Computed values

transition-state theory on rev-vdW-DF2//r²SCAN+rVV10 predicts that MoO2Cl2 adsorbed on a full inhibitor layer of benzotriazole (bound by benzotriazole + OH* → C6H4N3* + H2O; 3.6 per nm²) on a-Al$_2$O$_3$ (7.2 OH/nm²) (lateral cell area 1.11 nm², under 10 Pa of gas) (remark: not checked against measurements; one patch of a glass that a learned potential made; the slab has a lower form; with estimated vibrations) has a log10 θ$_{mol}$,eq (fractional, non-reactive) at 400 °C of -10.3. transition-state theory on rev-vdW-DF2//r²SCAN+rVV10 gives butyl(dimethylamino)dimethylsilane adsorbed on methylated amorphous SiO$_2$ with 2.8 Si-CH$_3$/nm² and 1.4 OH/nm² (model of SiOCH) (lateral cell area 1.45 nm², under 10 Pa of gas) (remark: not checked against measurements; one patch of a glass that a learned potential made; the slab may have a lower form) a log10 θ$_{mol}$,eq (fractional, non-reactive) at 250 °C of -6.0. transition-state theory on r²SCAN+rVV10 predicts that (cyclopentadienyl)tris(dimethylamido)hafnium adsorbed on a full inhibitor layer of benzaldehyde (bound by benzaldehyde → C7H5O* + ½ H2; 2.0 per nm²), less one molecule per cell, on bare W(110) (1.48 nm² cell, gas at 10 Pa) (remark: not checked against measurements; with estimated vibrations) has a log10 θ$_{mol}$,eq (fractional, non-reactive) at 250 °C of 0.0. transition-state theory on rev-vdW-DF2//r²SCAN+rVV10 predicts that RuO4 adsorbed on a full inhibitor layer of HCOOH (bound by HCOOH + NH2* → CHO2* + NH3; 4.3 per nm²), less one molecule per cell, on amorphous Si3N4 with 4.3 NH2 and 4.3 NH per nm² (1.16 nm² cell, gas at 10 Pa) (remark: not checked against measurements; one patch of a glass that a learned potential made; the slab has a lower form; with estimated vibrations) has a log10 θ$_{mol}$,eq (fractional, non-reactive) at 250 °C of -7.2. transition-state theory on ωB97M-V//r²SCAN+rVV10 predicts that tetrakis(ethylmethylamido)hafnium adsorbed on a full inhibitor layer of aniline (bound by aniline + OH* → C6H6N* + H2O; 4.2 per nm²), less one molecule per cell, on amorphous HfO2 with 6.7 OH per nm² (1.19 nm² cell, gas at 10 Pa) (remark: not checked against measurements; crowded by its periodic images; one patch of a glass that a learned potential made; with estimated vibrations) has a log10 θ$_{mol}$,eq (fractional, non-reactive) at 250 °C of -6.2. transition-state theory on rev-vdW-DF2//r²SCAN+rVV10 gives bis(cyclopentadienyl)ruthenium adsorbed on a full inhibitor layer of aniline (bound by aniline → C6H6N* + ½ H2; 5.4 per nm²), less one molecule per cell, on clean Cu(111) (lateral cell area 1.48 nm², under 10 Pa of gas) (remark: not checked against measurements; with estimated vibrations) a log10 θ$_{mol}$,eq (fractional, non-reactive) at 250 °C of -8.0. transition-state theory on r²SCAN+rVV10 gives tetrakis(dimethylamido)titanium adsorbed on a full inhibitor layer of (dimethylamino)trimethylsilane (bound by SiMe3(NMe2) → SiC5H14N* + ½ H2; 1.9 per nm²), less one molecule per cell, on clean Ru(0001) (lateral cell area 1.57 nm², under 10 Pa of gas) (remark: not checked against measurements; with estimated vibrations) a log10 θ$_{mol}$,eq (fractional, non-reactive) at 250 °C of -0.1. transition-state theory on r²SCAN+rVV10 gives aniline adsorbed on O-covered TiN(111) (1 ML O in the sites the next N layer would occupy), 1/3 of the O carrying H (lateral cell area 0.93 nm², under 10 Pa of gas) (remark: not checked against measurements) a log10 θ$_{mol}$,eq (fractional, non-reactive) at 250 °C of -5.1. transition-state theory on r²SCAN+rVV10 gives MoCl5 adsorbed on a full inhibitor layer of phenol (bound by phenol → C6H5O* + ½ H2; 2.6 per nm²) on bare Mo(110) (1.54 nm² cell, gas at 10 Pa) (remark: not checked against measurements; each molecule is taken to wait as the bound ion; the adsorbed precursor is ionized, so this holds only at about one per cell; with estimated vibrations) a log10 θ$_{mol}$,eq (fractional, non-reactive) at 400 °C of -1.4. transition-state theory on rev-vdW-DF2//r²SCAN+rVV10 predicts that HfCl4 adsorbed on a full inhibitor layer of trimethoxy(propyl)silane (bound by Si(nPr)(OMe)3 → SiC5H13O2* + CH3O*; 1.3 per nm²) on clean TiSi$_2$(001) with the C54 structure (lateral cell area 1.57 nm², under 10 Pa of gas) (remark: not checked against measurements; the slab has a lower form; with estimated vibrations) has a log10 θ$_{mol}$,eq (fractional, non-reactive) at 250 °C of -3.0.